DFT results

Formula	Space group	Case	Method	Result
trigonal Sn2CGe	P3m1	-	GGA-PBE	lattice parameter a 3.941 Å; lattice constant c 6.717 Å
Ga2PSb	R3m	(11-20) surface, 4.1 Å film	vdW-DF	electron affinity (EA) 3.59 eV